DFT results

With harmonic transition-state theory on RPBE//rev-vdW-DF2, we obtain for the reaction Mo(PhEt)2* → Mo(cyclo[C(CHCH3)CHCHCHCHCH])(PhEt)* + H* on Mo(110) precovered with 4.6 CN per nm² (1.75 nm² cell, PhEt: ethylbenzene) (remark: the reactant is unbound in this method, so this means little) a log10 of the forward rate constant in s⁻¹ (200 °C) of 6.5, a log10 of the forward rate constant in s⁻¹ (300 °C) of 7.6 and a log10 of the forward rate constant in s⁻¹ (400 °C) of 8.4.

Calculations on H transfer from adsorbed N₂H₄ to adsorbed acac, giving Hacac* + NH₂NH*, on Ru(10-11) (Hacac: acetylacetone (enol), acac: acetylacetonate) with harmonic transition-state theory on RPBE//rev-vdW-DF2 (remark: the barrier may be too low, as DFT didn't follow the whole path) yield a log10 of the forward rate constant in s⁻¹ (200 °C, per site at unit coverages) of 3.8, a log10 of the forward rate constant in s⁻¹ (300 °C, per site at unit coverages) of 5.4, a log10 of the forward rate constant in s⁻¹ (400 °C, per site at unit coverages) of 6.5 and a log10 of the backward rate constant in s⁻¹ (300 °C, per site at unit coverages) of 5.6.